Simulation summary

Calculations on the recoil ejection of O from the surface of fluorinated m-HfO$_2$ (001) bearing 7.6 bridge-bonded F per nm² (kick 50° from the outward normal at a random open azimuth to the O atom, which has 2 O-Hf bonds to the surface and lies 0.21 Å below the highest atom, 1.06 nm² cell at 0 K) with DFT-r2SCAN yield an average O-Hf bond length to the surface before the kick of 1.94 Å, a Bader partial charge on the recoil oxygen atom before it is kicked of -1.17 e and an average QTAIM charge of the Hf atoms directly bonded to it before the impulse of 2.65 e.